Calculated properties

When AgCd2InS4 (Cm, #8) is calculated with r2SCAN+rVV10, the magnetic moment is 0.00 μ_B/atom. When ThGeTe (I4/mmm, #139) is calculated with r²SCAN, the magnetic moment is 0.00 μ_B/atom. When ordered Sr0.25Ca0.75O (I4/mmm, #139) is calculated with HSE, the magnetic moment is 0.00 μ_B/atom. We ran r2SCAN+rVV10 on NbV3C2 (Imma, #74) and found that its magnetic moment is 0.00 μ_B/atom. We ran r²SCAN on ε-titanium monoxide and found that its magnetic moment is 0.00 μ_B/atom. When Bi3WO7 (C2, #5) is calculated with r2SCAN+rVV10, the magnetic moment is 0.00 μ_B/atom. We ran r²SCAN on Hg3TeSe2 (Imm2, #44) and found that its magnetic moment is 0.00 μ_B/atom. We ran HSE06+D3 on Cd4OS3 (Pmn21, #31) and found that its magnetic moment is 0.00 μ_B/atom. We ran r²SCAN on BaPd2Bi2 (P21/m, #11) and found that its magnetic moment is 0.00 μ_B/atom. We ran HSE on 6H-silicon carbide (P63mc, #186) and found that its magnetic moment is 0.00 μ_B/atom. We ran r2SCANh on Li15AgTa16O48 (P-1, #2) and found that its magnetic moment is 0.00 μ_B/atom. When Hf3N2 (P-3m1) is calculated with r²SCAN, the magnetic moment is 0.00 μ_B/atom. We ran r2SCAN+rVV10 on indium(I) sulfide (In2S) (R-3m, #166) and found that its magnetic moment is 0.00 μ_B/atom. When HgCdSbCl (Pmma, #51) is calculated with r2SCAN+rVV10, the magnetic moment is 0.00 μ_B/atom. We ran rev-vdW-DF2 on CO2 (P42/mnm) and found that its magnetic moment is 0.00 μ_B/atom. We ran r²SCAN on Tb2Pd3Al9 (Cmcm) (remark: 4f moments left out) and found that its magnetic moment is 0.00 μ_B/atom.